LDA predicts that Be/Hf co-substituted GaN in the layered hexagonal phase, kept flat, with cation-site fractions of 8.33% and 8.33%, respectively (no applied stress, one SQS realization with cell contents Ga40Be4Hf4N48) (remark: not checked against measurements) has a lattice constant a of 3.274 Å and a lattice constant c of 4.700 Å. r²SCAN gives sphalerite-type AlN with B and La occupying 12.5% and 12.5% of the cation sublattice, respectively (no applied stress, one SQS realization with cell contents Al36B6La6N48) (remark: not checked against measurements) a lattice constant a of 4.458 Å. r2SCAN+rVV10 gives zinc blende Al0.67Sc0.33N:As with As on 2.08% of anion sites (no applied stress, one SQS realization with cell contents Al32Sc16N47As) (remark: not checked against measurements) a lattice constant a of 4.555 Å. r2SCAN+rVV10 predicts that polar orthorhombic (Pca21) ZrO2 with Sc on 12.5% of the cation sites and W on 6.25% of the cation sites (stress-free, one quasi-random Zr26Sc4W2O64 cell) (remark: not checked against measurements) has a lattice constant a of 5.265 Å, a lattice constant b of 5.040 Å and a lattice constant c of 5.068 Å. LDA predicts that sphalerite-type AlN with Zn and Ge occupying 8.33% and 8.33% of the cation sublattice, respectively (no applied stress, one SQS realization with cell contents Al40Zn4Ge4N48) (remark: not checked against measurements) has a lattice constant a of 4.361 Å. LDA predicts that layered hexagonal (held flat) AlN with Mg on 37.5% of the cation sites and W on 12.5% of the cation sites (stress-free, one quasi-random Al24Mg18W6N48 cell) (remark: not checked against measurements) has a lattice constant a of 3.400 Å and a lattice constant c of 4.228 Å. r2SCAN+rVV10 gives Ge-doped rock-salt MgO (1 Ge replacing Mg, 1 Mg vacancy, 16 formula units) (lowest arrangement found, stress-free, space group I4/mmm, pseudocubic axes a ≤ b ≤ c) (remark: not checked against measurements) a lattice constant a of 4.180 Å, a lattice constant b of 4.180 Å, a lattice constant c of 4.188 Å and a volume per formula unit of 18.29 Å³. RPBE gives HfAu3 (Pmmn) (with the a axis shorter than b) a lattice constant a of 4.8967 Å, a lattice constant b of 6.1608 Å and a lattice constant c of 4.9935 Å. LDA predicts that polar orthorhombic (Pca21) Hf0.5Zr0.5O2 with Sr on 6.25% of the cation sites and Ta on 12.5% of the cation sites (stress-free, one quasi-random Hf13Zr13Ta4Sr2O64 cell) (remark: not checked against measurements) has a lattice constant a of 5.205 Å, a lattice constant b of 5.008 Å and a lattice constant c of 5.057 Å. r²SCAN predicts that cation-codoped polar orthorhombic HfO2 containing Y (12.5% of cation sites) and W (6.25% of cation sites) (no applied stress, one SQS realization with cell contents Hf26Y4W2O64) (remark: not checked against measurements) has a lattice constant a of 5.291 Å, a lattice constant b of 5.065 Å and a lattice constant c of 5.091 Å. GGA-PBEsol gives layered hexagonal Zn0.67Mg0.33O with La donors on 4.17% of the cation sublattice and compensating metal-site vacancies on 2.08% of it, flat layers imposed (no applied stress, one SQS realization with cell contents Zn29Mg16La2O48) (remark: not checked against measurements) a lattice constant a of 3.475 Å and a lattice constant c of 4.412 Å. LDA predicts that layered hexagonal (held flat) ZnO with Ce on 2.08% of the cation sites and compensating vacancies on 2.08% of the cation sites (stress-free, one quasi-random Zn46CeO48 cell) (remark: not checked against measurements) has a lattice constant a of 3.369 Å and a lattice constant c of 4.434 Å. r²SCAN predicts that Zn/Si co-substituted GaN in the layered hexagonal phase, kept flat, with cation-site fractions of 16.7% and 16.7%, respectively (lattice-matched in plane to wurtzite (0001), biaxially strained by +2%, one SQS supercell (Ga32Zn8Si8N48)) (remark: not checked against measurements) has a lattice constant a of 3.218 Å and a lattice constant c of 4.861 Å. r2SCAN+rVV10 predicts that zinc blende GaN with Be on 12.5% of the cation sites and Ge on 12.5% of the cation sites (stress-free, one quasi-random Ga36Be6Ge6N48 cell) (remark: not checked against measurements) has a lattice constant a of 4.420 Å. LDA predicts that a perovskite SrHfO3 supercell of 8 formula units with 2 Sr replaced by Na and 1 O removed (lowest-energy configuration found, zero stress, space group Pm, pseudocubic axes with a ≤ b ≤ c) (remark: not checked against measurements) has a lattice constant a of 4.004 Å, a lattice constant b of 4.023 Å, a lattice constant c of 4.048 Å, a volume per formula unit of 65.20 Å³, a mean bond angle at the anions that join octahedra of 155.3 degrees and a largest deviation of a cell angle from 90° of 0.5 degrees. r²SCAN predicts that layered hexagonal ZnO with Al donors on 4.17% of the cation sublattice and compensating metal-site vacancies on 2.08% of it, flat layers imposed (no applied stress, one SQS realization with cell contents Zn45Al2O48) has a lattice constant a of 3.409 Å and a lattice constant c of 4.453 Å. LDA predicts that HfO2:K (Pca2₁, 6.25% cation-site substitution, 4.69% of O sites vacant for charge balance) (no applied stress, one SQS realization with cell contents Hf30K2O61) (remark: not checked against measurements; the polar phase is strongly distorted) has a lattice constant a of 5.158 Å, a lattice constant b of 4.993 Å and a lattice constant c of 5.053 Å. r²SCAN predicts that sphalerite-type GaN with Li and Si occupying 8.33% and 16.7% of the cation sublattice, respectively (no applied stress, one SQS realization with cell contents Ga36Si8Li4N48) (remark: not checked against measurements) has a lattice constant a of 4.443 Å. LDA predicts that wurtzite GaN with Mg on 12.5% of the cation sites and Sn on 12.5% of the cation sites (stress-free, one quasi-random Ga36Mg6Sn6N48 cell) (remark: not checked against measurements) has a lattice constant a of 3.217 Å and a lattice constant c of 5.209 Å. HSE predicts that cation-codoped polar orthorhombic Hf0.5Zr0.5O2 containing Ga (6.25% of cation sites) and P (6.25% of cation sites) (no applied stress, one SQS realization with cell contents Hf14Zr14Ga2P2O64) (remark: not checked against measurements) has a lattice constant a of 5.287 Å, a lattice constant b of 5.029 Å and a lattice constant c of 5.089 Å. LDA predicts that rock salt GaN with Be on 16.7% of the cation sites and Zr on 16.7% of the cation sites (stress-free, one quasi-random Ga32Be8Zr8N48 cell) (remark: not checked against measurements) has a lattice constant a of 4.280 Å. r²SCAN predicts that Zn/Hf co-substituted GaN in the layered hexagonal phase, kept flat, with cation-site fractions of 16.7% and 16.7%, respectively (lattice-matched in plane to wurtzite (0001), biaxially strained by 0%, one SQS supercell (Ga32Zn8Hf8N48)) (remark: not checked against measurements) has a lattice constant a of 3.266 Å and a lattice constant c of 5.043 Å. GGA-PBEsol predicts that Mg/Ti co-substituted GaN in the layered hexagonal phase, kept flat, with cation-site fractions of 8.33% and 8.33%, respectively (lattice-matched in plane to wurtzite (0001), biaxially strained by -2%, one SQS supercell (Ga40Mg4Ti4N48)) (remark: not checked against measurements) has a lattice constant a of 3.145 Å and a lattice constant c of 5.157 Å. GGA-PBEsol gives polar orthorhombic (Pca21) ZrO2 with Sc on 6.25% of the cation sites and W on 3.12% of the cation sites (stress-free, one quasi-random Zr29Sc2WO64 cell) (remark: not checked against measurements) a lattice constant a of 5.251 Å, a lattice constant b of 5.039 Å and a lattice constant c of 5.064 Å.